{"formula": "InCu2Ag", "sg": "F-43m, cubic", "case": "at 4 GPa", "xc": "DFT (PBEsol)", "D(E) averaged from about 0.2 eV below to about 0.2 eV above EF [states/eV per atom]": 0.261, "average Fermi velocity [10⁵ m/s]": 12.96}
{"formula": "Cd3Y", "sg": "Fm-3m, cubic", "xc": "r2SCAN+rVV10", "D(E) averaged from about 0.2 eV below to about 0.2 eV above EF [states/eV per atom]": 0.297, "average Fermi velocity [10⁵ m/s]": 9.107}
{"formula": "Ge2InGaTe5", "sg": "P3m1, trigonal", "case": "+2% biaxial strain in the (0001) plane, other dimensions held", "xc": "DFT-LDA", "remark": "doubtful: the k-mesh, or the interpolation on it, may be too coarse", "D(E) averaged from about 0.2 eV below to about 0.2 eV above EF [states/eV per atom]": 0.332}
{"formula": "ordered NiGe0.25Si0.75", "sg": "R3, rhombohedral", "xc": "DFT (PBEsol)", "D(E) averaged from about 0.2 eV below to about 0.2 eV above EF [states/eV per atom]": 0.340}
{"formula": "NbW2Si6", "sg": "Fmmm", "case": "+2% uniaxial strain along [001], other dimensions held", "xc": "DFT (PBEsol)", "D(E) averaged from about 0.2 eV below to about 0.2 eV above EF [states/eV per atom]": 0.274, "E_strained − E_unstrained [meV atom⁻¹]": 7.386, "uniaxial normal stress (compression negative) [GPa]": 8.699}
{"formula": "ordered HfTe1.5S1.5", "case": "atomically thin sheet, +2% biaxial strain in its plane", "xc": "DFT (PBE)", "D(E) averaged from about 0.2 eV below to about 0.2 eV above EF [states/eV per atom]": 0.195}
{"formula": "As2P5Br3", "sg": "Cm", "case": "on the lattice of As2P5Cl3", "xc": "r2SCAN+rVV10", "remark": "doubtful", "D(E) averaged from about 0.2 eV below to about 0.2 eV above EF [states/eV per atom]": 0.258}
{"formula": "Ta2Si3C3Sn2", "sg": "R3m", "xc": "r2SCAN+rVV10", "D(E) averaged from about 0.2 eV below to about 0.2 eV above EF [states/eV per atom]": 0.562}
{"formula": "NbTiBa2O6", "sg": "P4/mmm, tetragonal", "xc": "DFT (PBEsol)", "D(E) averaged from about 0.2 eV below to about 0.2 eV above EF [states/eV per atom]": 0.197}
{"formula": "NiAs", "sg": "F-43m", "xc": "DFT (PBE)", "D(E) averaged from about 0.2 eV below to about 0.2 eV above EF [states/eV per atom]": 0.826, "average Fermi velocity [10⁵ m/s]": 6.371, "energy difference ΔE with respect to the Cmc21 phase [meV atom⁻¹]": 326.5}
{"formula": "Ru3CrSi4", "sg": "R3, rhombohedral", "case": "on the lattice of CrCo3Si4", "xc": "r2SCAN meta-GGA", "D(E) averaged from about 0.2 eV below to about 0.2 eV above EF [states/eV per atom]": 0.565}
{"formula": "ordered CdS0.5Se0.5", "sg": "R-3m, rhombohedral", "case": "on the lattice of Sn2SSe", "xc": "DFT (PBE)", "remark": "doubtful", "D(E) averaged from about 0.2 eV below to about 0.2 eV above EF [states/eV per atom]": 0.131}
{"formula": "PdTiGe", "sg": "P4/nmm, tetragonal", "xc": "DFT (PBEsol)", "D(E) averaged from about 0.2 eV below to about 0.2 eV above EF [states/eV per atom]": 0.793}
{"formula": "dinickel germanide", "sg": "P63/mmc, hexagonal", "case": "+3% uniaxial strain along [0001]", "xc": "r2SCAN meta-GGA", "D(E) averaged from about 0.2 eV below to about 0.2 eV above EF [states/eV per atom]": 0.590}
{"formula": "ReMoS4", "case": "atomically thin sheet, +1.6% biaxial strain in its plane", "xc": "optB88-vdW", "D(E) averaged from about 0.2 eV below to about 0.2 eV above EF [states/eV per atom]": 0.588}
{"formula": "CuTa", "sg": "P-6m2, hexagonal", "xc": "r2SCAN meta-GGA", "D(E) averaged from about 0.2 eV below to about 0.2 eV above EF [states/eV per atom]": 0.598, "average Fermi velocity [10⁵ m/s]": 5.014}